Formula & Symmetry & Case & Method & Remark & Result & experimental value \\
\hline
NaLiBi2O6 & R32 & - & PBEsol & - & m$_{e}$* 0.58 m₀ & - \\
GeSb$_{2}$Se$_{4}$ & R$\bar{3}$m, rhombohedral & neutral Ge antisite on the Se site (next to 3 Ge and 3 Se), 28-atom host supercell & LDA & - & average DOS within approximately ±0.4 eV of the Fermi level 0.377 states/eV per atom & - \\
Cd3SSeTe & Cm & (010) surface, 4.3 Å film & PBEsol & - & valence band maximum below the vacuum level 5.7 eV & - \\
Fe$_{2}$Mn & P$\bar{3}$m1, trigonal & (0001) face, slab thickness = 17.9 Å & PBEsol & not the ground state; doubtful & average distance from each atom to its closest neighbor 2.394 angstrom; separation of the film's two opposite outermost atomic planes 15.79 angstrom; minimum nearest-neighbour distance 2.357 angstrom & - \\
rutile hafnium oxide & - & (001) face, slab thickness = 9.6 Å & HSE06@PBE & - & EA 1.7 eV & HfO2 (phase not stated): electron affinity = 2.5 eV \\
ZrPtGe$_{2}$ & Pmn2$_{1}$, orthorhombic & (100) face, slab thickness = 8.2 Å & MS2 & doubtful: it includes the strain energy of another functional's geometry & surface energy σ 1.4 J m⁻² & - \\
ZrSiC$_{2}$ & R3m, rhombohedral & (11$\bar{2}$0) face, slab thickness = 9.9 Å & HSE06 & - & calculated band gap E$_{g}$ 1.5 eV & - \\
SrMg$_{3}$ & P6$_{3}$/mmc, hexagonal & - & PBE+D3(BJ) & doubtful & average DOS within approximately ±0.4 eV of the Fermi level 0.681 states/eV per atom & - \\
CdHg2SeTe2 & P3m1 & (11-20) surface, 9.2 Å film & PBE & - & surface energy σ 0.1 J m⁻² & - \\
MoSTe & P$\bar{3}$m1, trigonal & -0.8% biaxial strain in the (0001) plane, indexed on the ordered cell & PBE+D3(BJ) & - & unit-cell edge length a 3.292 angstrom; lattice constant c 12.99 angstrom & - \\
WMoSSe$_{3}$ & P3m1, trigonal & neutral Se antisite on the W site, (0001)-oriented, in-plane biaxial strain of -2%, supercell size 24 atoms & PBEsol & - & total magnetic moment per cell 0.000 μB; largest on-site spin moment 0.000 μB & - \\
GeC$_{7}$ & P$\bar{4}$3m, cubic & neutral Li interstitial, 64-atom host supercell & PBE & - & largest displacement of a host atom 0.117 angstrom & - \\
PbSnO$_{2}$ & P4mm, tetragonal & two-dimensional structure, 2 ML & rev-vdW-DF2 & - & m$_{e}$* 0.53 m₀ & - \\
FeCoO$_{2}$ & P4/mmm, tetragonal & (110) face, slab thickness = 4.2 Å & revPBE & not the ground state & vacuum work function 3.8 eV & - \\
IrNiSi$_{2}$ & Pmc2$_{1}$, orthorhombic & - & MACE-MPA-0 (machine-learned potential) & - & min. optical phonon freq. at Γ (imag. as negative) 89.17 1/cm & - \\
cadmium silicon phosphide (CdSiP$_{2}$) & R3m, rhombohedral & - & PBE+D3(BJ) & doubtful: it includes the strain energy of another functional's geometry & formation energy from the elements 0.0 eV/atom & CdSiP2 (I-42d): formation enthalpy = -108.8 kJ/mol \\